Simulation summary

Crystal	Symmetry	Case	Functional	Remark	Ionization energy [eV]
Li2O	Fm-3m	(311) surface, 18.0 Å film	DFT-LDA	-	4.56
Ba2Nb2O7	No. 12	(110)-oriented surface, 6.2 Å film	GGA-PBEsol	-	6.10
MgZn2SSe2	No. 119	(100)-oriented surface, 7.9 Å film	r2SCAN-L	-	6.05
Pb4SnS4Te	No. 160	(11-20)-oriented surface, 4.2 Å film	GGA-PBEsol	-	4.64
SrZrSe3	No. 62	(010)-oriented surface, 7.9 Å film	vdW-DF-cx	-	5.25
LaGaSe2	No. 26	(110)-oriented surface, 10.2 Å film	MS0	-	4.44
RhTeBr	No. 156	nanosheet, 1 layer	r²SCAN	doubtful	5.62
CaSnS2	No. 129	(101)-oriented surface, 7.6 Å film	revTPSS	-	5.31
Ca3InN3	No. 176	(0001)-oriented surface, 10.0 Å film	r2SCAN+SOC	-	4.11
Ge2Si	No. 5	(100)-oriented surface, 8.3 Å film, hydrogen-capped	HISS	-	5.66
BiAsS3	No. 62	(010)-oriented surface, 5.7 Å film	r²SCAN	-	5.76
InBiS	No. 12	nanosheet, 3 layers	rVV10	-	4.82
Na2CN2	No. 12	(100)-oriented surface, 9.5 Å film	DFT-LDA	-	4.38
Pb3CdSSe3	No. 44	nanosheet, 1 layer	r2SCAN+rVV10	doubtful	4.73
LaNbO4	No. 36	(010)-oriented surface, 14.6 Å film	r²SCAN	-	6.52
Cu2CrSe4	No. 121	nanosheet, 1 layer	r²SCAN	-	5.09